Simulation summary

1. FrLiHgS$_2$ in #119: PBEsol+SOC calculated band gap 1.02 eV
2. Cd$_2$HgZn$_3$S$_6$ in #156, -1% biaxial strain in the (10-10) plane: DFT (PBEsol) volume per atom 21.7 Å3/atom
3. KMgAs in #129: DFT-LDA volume per atom 25.3 Å3/atom
4. InGaS$_2$ in #11, +0.8% biaxial strain in the (010) plane: MACE-MPA-0 (machine-learned potential) elastic strain energy 0.288 meV/atom, mean in-plane stress (negative in compression) 0.186 GPa